Computed values

Formula  Symmetry  System  Method  Remark  Result
Al(CH3CH(CH2)CH3)3* → Al(CH3CH(CH2)CH3)2* + CH3CH(CH2)CH3* on the mixed Al/Sc-terminated (111) surface of Al3Sc with 5.4 I/nm² preadsorbed  -  2.03 nm² cell  harmonic transition-state theory on RPBE//rev-vdW-DF2  the saddle has no imaginary mode on a rigid slab; any barrier to entering the layer is left out; may be too fast, as any rise to the separated fragments isn't counted  log10 of the reactive uptake coefficient at 300 °C, excluding site blocking by the layer -27.6
AbA/CaC/AcA-stacked 3-layer MoSe2  -  sites lettered from the bottom, anions in capitals  optB86b-vdW  not checked against measurements; sensitive to the choice of valence shells  interlayer E_bind (per interface) 25.13 meV/Å^2
RuAl  Pm-3m  V migration by the vacancy mechanism, on Al's site, paired with a vacancy of Al  RPBE on r²SCAN geometries  the same calculation in r2SCAN missed its lab check; a lower, disordered structure isn't counted; a lower path may be missing; the vacancy wasn't relaxed in its final electronic state  activation energy for diffusion with a frozen-in vacancy concentration 3.31 eV
pristine Pt(111) surface  -  reaction Ru(dmbd)(CO)3 → C9H9O3Ru* + H* (dissociative adsorption; dmbd = 2,3-dimethylbutadiene), 1.07 nm² cell  rev-vdW-DF2//r²SCAN+rVV10  not checked against measurements; a bond of the adsorbed molecule has already changed; its electronic state is in doubt  adsorption energy prior to reaction, negative for binding -2.28 eV
amorphous In-Ga-Zn oxide (In:Ga:Zn = 3:1:1)  -  O atom (bonded to 2 In and 1 Ga; 2.01 Å from the defect) at interstitial H (charge -1; as a hydroxyl; nearest metals Ga at 2.5 Å, In at 2.6 Å, In at 2.7 Å, Zn at 2.8 Å and In at 2.8 Å)  r2SCAN meta-GGA  such values missed their lab check; a learned potential made the glass; it may ionize in a larger cell; metals trap two of the electrons, and in HSE06 such forms are almost never as stable as charge +1  NQCC C_Q for ¹⁷O 4.31 MHz; quadrupolar asymmetry parameter ηQ 0.21
amorphous In-Ga-Zn-O (In:Ga:Zn = 10:1:1)  -  O atom (bonded to 2 In and 1 Ga; to 3 In and 1 Ga without the defect; 1.68 Å from the defect) at interstitial H (charge -1; as a hydroxyl; nearest metals In at 2.4 Å, In at 2.5 Å, In at 2.7 Å, In at 2.9 Å and Ga at 3.2 Å)  LAK on r²SCAN geometries  such values missed their lab check; a learned potential made the glass; it may ionize in a larger cell; metals trap two of the electrons, and in HSE06 such forms are almost never as stable as charge +1; includes a lasting rearrangement of the glass  NQCC C_Q for ¹⁷O 4.17 MHz
gaseous AlCl2(iPr-amd)  -  name: dichloro(N,N'-diisopropylacetamidinato)aluminium  G0W0@ωB97X-D3(BJ)//ωB97X-D3(BJ)  not checked against measurements  electron binding energy of occupied level 14, numbered downward from the highest with degenerate levels taken together 15.4 eV; electron binding energy of occupied level 15, numbered downward from the highest with degenerate levels taken together 15.9 eV; electron binding energy of occupied level 16, numbered downward from the highest with degenerate levels taken together 17.0 eV; electron binding energy of occupied level 17, numbered downward from the highest with degenerate levels taken together 17.4 eV; electron binding energy of occupied level 18, numbered downward from the highest with degenerate levels taken together 18.2 eV; electron binding energy of occupied level 19, numbered downward from the highest with degenerate levels taken together 19.3 eV
amorphous oxide of In and Zn in the atomic ratio 1:2  -  O atom (of a hydroxyl; neighbours Zn at 1.99 Å (which has 4 O), Zn at 2.00 Å (4 O), Zn at 2.15 Å (4 O); H at 0.987 Å; 0.99 Å from the defect) at interstitial H (charge +1; as a hydroxyl; nearest metals Zn at 2.3 Å, Zn at 2.5 Å, Zn at 2.5 Å, In at 2.6 Å and Zn at 2.7 Å)  LAK ΔSCF on r²SCAN geometries  a learned potential made the glass; without the cell's charged background, about 0.2 eV higher per unit of positive charge  O 1s chemical shift in binding energy, referenced to the average of all O sites in the defect-free film 1.25 eV
gaseous SiHBrI2  -  name: bromodiiodosilane  binary-encounter-Bethe (BEB) theory on G0W0 levels//ωB97X-D3(BJ)  this method missed its lab check  total electron-impact ionization cross section at the peak 18.6 Å²
reaction HfCp2NCl* → HfCp2N* + Cl* on Hf/N-terminated HfN(100)  -  -  r²SCAN+rVV10//rev-vdW-DF2  this method puts whole depositions too far uphill; an adsorbate's ring lies on the surface, and has nearly left its metal  ΔrE for separately adsorbed species -0.73 eV
intermediate of the gas-phase protolysis Co(EtCp)2 + HCl → Co(EtCp)Cl + EtCpH  -  doublet, whose only reacting bonds are the old Co-C and the new H-C; EtCpH: 1-ethylcyclopentadiene  PW6B95-D3(BJ)//ωB97X-D3(BJ)  not checked against measurements  enthalpy at 298 K with respect to the infinitely separated reactants 74.4 kJ/mol
MgZnO2, Pmc2₁ phase, with 6.25% of Zn replaced by Ce (1.3 × 10^21 cm^-3)  -  ordered alloy, periodic array of neutral dopants, at the undoped r2SCAN lattice, no spin-orbit coupling  TASK on r²SCAN geometries  not checked against measurements  mean energy of the lowest majority-spin Ce f level in the conduction band (above the valence band edge) 4.12 eV; bottom of the lowest majority-spin Ce f level in the conduction band (above the valence band edge) 4.11 eV; top of the lowest majority-spin Ce f level in the conduction band (above the valence band edge) 4.13 eV; filling of the lowest majority-spin Ce f level in the conduction band 100 %; share on Ce of the lowest majority-spin Ce f level in the conduction band 99 %
cleavage of the Ta–O bond by aqueous HF2⁻ in the TaO(OH)2-OTaO(OH)2 cluster model of Ta2O5  -  1 further explicit water, etchant at 1 mol/L, a path on which the metal first binds the new group  ωB97M-V/SMD//B3LYP-D4  this method missed its lab check; the metal has fewer neighbors than in many solids, so may react far more easily than its film; the metal may hold too few waters; with so few waters the barrier may be far off; ωB97M-V's barriers on metals are below measured ones; forms with a further bridge, which can be much lower, were left out  ΔG‡ at 25 °C (maximum rise in G from the reactants or any prior minimum) 60.5 kJ/mol; log10 of the Eyring rate constant per bond (s⁻¹) at 25 °C and 1 M etchant 2.2
4H-silicon carbide  P6_3mc, No. 186  H(i)-O(C) complex, on the hexagonal site of C, net spin 0 μB at charge +3 and 1 μB at charge +2  HSE06 hybrid DFT  one charge is never the lowest (negative U); the pair isn't bound at some charges; one vibration describes it poorly; such barriers missed their lab check, and real ones can be far lower  classical barrier for hole capture at charge state +2 (configuration-coordinate diagram) 0.28 eV; ΔEb for h⁺ capture (Marcus), initial charge state +2 0.14 eV
monoclinic ZrO2  P21/c  Ge on Zr's site next to Ta on Zr's site, charge -1  r2SCAN meta-GGA  such values missed their lab check  initial-state O 1s BE shift vs. pristine bulk (one atom, 4.4 Å from defect center) -0.35 eV; initial-state O 1s BE shift vs. pristine bulk (one atom, 5.6 Å from defect center) -0.26 eV
O vacancy near the amorphous La2O3/amorphous SiO2 interface  -  0.5 Å into the amorphous La2O3 from interface 1, at a site bonded to 2 La + 1 Si, Fermi level at the VBM of amorphous La2O3, against O2 molecules  HSE06 hybrid DFT  one site in one model; not checked against measurements  formation energy of the defect with charge q = 0 5.46 eV
reaction TiF4* + H* → TiF3* + HF* on Si/Ti-terminated C54-TiSi2(131) (axes a < b < c)  -  -  rev-vdW-DF2  this method missed its lab check; the saddle is only one stage's, and another may be higher; DFT didn't follow the whole path  energy barrier measured from the isolated adsorbed reactants 1.20 eV
tetragonal STO  -  Ni(Ti) defect, net spin 0 μB at charge 0 and 1 μB at charge -1  HISS  one charge is never the lowest (negative U); depends on the cell's size; may include a distortion of the host itself  mass-weighted lattice relaxation ΔQ between the 0 and -1 charge states 2.32 amu^½ Å; maximum atomic displacement between charge states 0 and -1 0.23 Å
Si dangling bond (backed by three O) with As in place of the Si near the interface of SiO2 on Si0.75Ge0.25(110) strained to Si  -  4.3 Å into the amorphous SiO2 from interface 2  HISS  one site in one model; shallow levels aren't counted  stable charge from the valence band maximum to the conduction band minimum of Si0.75Ge0.25 0.00 e
PbF2(111) in the β phase  -  reaction Pb(NMe2)2* → Pb vacancy + Pb(NMe2)2(g) at a top Pb atom (originally bonded to 7 F), 1.35 nm² cell  rev-vdW-DF2//r²SCAN+rVV10  not checked against measurements; may include a rearrangement of the surface; the vacancy's form may be peculiar to r2SCAN+rVV10  energy change on desorption of the etch product 1.81 eV
gaseous C4H2  -  name: butadiyne  binary-encounter-Bethe (BEB) theory on G0W0 levels//ωB97X-D3(BJ)  not checked against measurements  rate coefficient for ionization by electron impact (Maxwell–Boltzmann distribution, k_BT_e = 2 eV) 2.3e-16 m³/s; rate coefficient for ionization by electron impact (Maxwell–Boltzmann distribution, k_BT_e = 3 eV) 1.8e-15 m³/s; rate coefficient for ionization by electron impact (Maxwell–Boltzmann distribution, k_BT_e = 5 eV) 1.2e-14 m³/s; rate coefficient for ionization by electron impact (Maxwell–Boltzmann distribution, k_BT_e = 10 eV) 5.9e-14 m³/s
amorphous SiBCN (hydrogen content 8 at.%, cell composition Si28B24N54C8H10)  -  reaction B-N + HBr → B-Br + H-N of one molecule with one B-N bond, at one 1.43 Å bond picked as typical, with the attacked B bonded to 2 N and 1 C, and the leaving N to 2 B and 1 Si at angles of 107° and 120° to the bond, before the molecule comes  r²SCAN+rVV10  the glass is a bond-switching model  net Bader charge of the boron atom under attack 2.12 e; leaving N Bader charge -2.24 e
amorphous oxide of Ga and Zn in the atomic ratio 1:5  -  O atom (bonded to 4 Zn; 2.98 Å from the defect) at an O vacancy holding one H (charge +1; as H on metal; the missing O was bonded to 4 Zn; nearest metals Zn at 1.8 Å, Zn at 1.9 Å, Zn at 2.6 Å, Zn at 2.7 Å and Zn at 3.1 Å)  HSE06 on r²SCAN geometries  such values missed their lab check; a learned potential made the glass  NQCC C_Q for ¹⁷O -1.76 MHz
AlN(10-10) surface with each top-layer Al capped by one NH2 and each top-layer N by one H  -  band of the rock of NH2 bonded to Hf (the lower in wavenumber of 2 such; 2 modes per cell) at the reacting site before the step N-H* + N-Hf(NH2)3* → (N)2Hf(NH2)2* + NH3 (earlier: HfCl4 binds at N-H and loses Cl as HCl, then NH3 replaces the grafted group's Cl with NH2, releasing HCl (three times)), 0.9 nm² cell  r²SCAN+rVV10  less sure, as it couples to atoms that were held  weight of the assigned motion in the band 28 %
wurtzite AlN(0001) capacitor with Ru(0001) electrodes under short-circuit boundary conditions  -  8 cation planes thick, hcp Ru strained to fit the film, abrupt single-domain model, with 1/3 H added for each outermost cation at its top interface, polarized away from the top interface  PBEsol with a finer k-mesh on r²SCAN+rVV10 geometries  not checked against measurements; includes any change in the interface's reconstruction  change in total energy upon H addition to the stoichiometric interface, vs. H2 at 0 K, uncorrected 0.19 eV per H added
interstitial Si near the interface of HfO2/SiO2 on Si(001)  -  2.6 Å into the amorphous SiO2 from interface 1, the upper (001) face of Si against SiO2, bonded to 2 O at charge +2, bonded to 1 O + 2 Si at charge -2  r2SCAN meta-GGA  one site in one model; one charge is only metastable; includes a wider rearrangement of the stack; the defect moves or rebonds away from this site; its depth differs with its charge; the same calculation in HSE06 missed its lab check  thermodynamic transition level ε(+2/0) relative to the Si valence band maximum -0.63 eV
H-terminated Si(100)-(2×1) (one H per dimer atom)  -  band of the rock of CH3 bonded to C (mixed with the rock of CH2 bonded to two C; twist of CH2 bonded to two C; one mode per cell) at the reacting site after the step Si-H* + Ru(EtCp)(dmpd) → Si-Ru(EtCp)* + Hdmpd (dmpd = 2,4-dimethylpentadienyl), 1.2 nm² cell  rev-vdW-DF2  not checked against measurements; the product may have lower forms  IR intensity per cell from the dynamic dipole normal to the surface 0.1 km/mol
hexagonal tantalum diboride  P6/mmm, No. 191  Si(B) defect  optB86b-vdW on r²SCAN geometries  not checked against measurements  dissolution energy of Si with elemental bulk Si and B as reference states 3.61 eV
amorphous Ga-Zn oxide (Ga:Zn = 5:1)  -  O atom (bonded to 3 Ga; 2.73 Å from the defect) at an O vacancy with one H 2.0 Å away (charge -1; as H on metal; the missing O was bonded to 3 Ga; the metals nearest to the vacant site are Ga at 1.2 Å, Ga at 1.5 Å, Ga at 2.9 Å, Ga at 3.3 Å and Ga at 3.5 Å)  r2SCAN meta-GGA  not checked against measurements; a learned potential made the glass; metals trap two of the electrons; includes a lasting rearrangement of the glass; without the cell's charged background, about 0.2 eV higher per unit of positive charge; with the core hole its sign may differ  ΔEB(O 1s, initial state) with respect to the pristine-film O average 0.13 eV; initial-state contribution to the O 1s binding energy shift, referenced to the same atom with no defect present -0.42 eV
surface reaction SiH4_ad → SiH3_ad + H_ad on Si-terminated NbSi2(10-12) in the presence of 5.2 coadsorbed I per nm²  -  1.53 nm² cell  harmonic transition-state theory on optB88-vdW//rev-vdW-DF2  the same calculation in rev-vdW-DF2 missed its lab check on clean surfaces' barriers; the layer rearranges into a higher form than its reference, and a lower one may exist; the surface itself rearranges  200 °C forward rate constant, log10(k/s⁻¹) 10.3; 300 °C forward rate constant, log10(k/s⁻¹) 10.8; 400 °C forward rate constant, log10(k/s⁻¹) 11.2
rearranged form of amorphous Al2O3 with F, then modified (O replaced by 2 F: 0.9 per nm²)  -  recoil ejection of AlF from the surface, kick along the outward normal to the group AlF as a whole with ligands that it shared with its neighbours, which has 3 Al-O, 1 Al-F and 1 F-Al bonds to the surface and whose Al lies 3.95 Å below the highest atom, 1.11 nm² cell at 0 K  r2SCAN meta-GGA  not checked against measurements; a learned potential made the glass  neutral AlF removal energy at frozen geometry 14.20 eV
glassy InGaZnO4  -  reaction In-O + HBr → In-Br + H-O of one molecule with one In-O bond, at one 2.07 Å bond picked for a low product, with the attacked In bonded to 6 O, and the leaving O to 1 Ga and 2 In at angles of 98° and 159° to the bond  r²SCAN+rVV10  this method missed its lab check on reaction energies; a learned potential made the glass; other bonds change too; the search is unsure in glasses with a metal; the molecule falls apart with no barrier  ΔGr (T = 25 °C, pi = 1 bar for every gas) 0.28 eV; ΔGr (T = 400 °C, pi = 1 bar for every gas) 0.90 eV; ΔGr (T = 900 °C, pi = 1 bar for every gas) 1.71 eV